Simulation summary

When the reaction (O)2Si(SiCl3)Cl* + H2O → (O)2Si(SiCl3)(OH)* + HCl (co-reactant's ligand exchange; following O-H* + Si2Cl6 → O-Si(SiCl3)Cl2* + HCl and then O-H* + O-Si(SiCl3)Cl2* → (O)2Si(SiCl3)Cl* + HCl; the grafted Si is bonded to two O of the surface; SiCl3 = trichlorosilyl) on amorphous SiO$_{2}$ with a surface OH density of 4.1 nm⁻² (1.45 nm² cell) is calculated with r2SCAN+rVV10 (remark: one patch of a glass that a learned potential made), the Hirshfeld charge on the reacting Cl atom in the transition state is -0.28 e, the Hirshfeld charge on the reacting O atom in the transition state is -0.15 e, the Hirshfeld charge on the reacting H atom in the transition state is 0.13 e, the highest occupied level of the slab relative to the vacuum level after the reaction and removal of any gaseous product is -7.65 eV and the vacuum-aligned lowest empty level of the slab after reaction and purge of any gaseous product is -2.16 eV.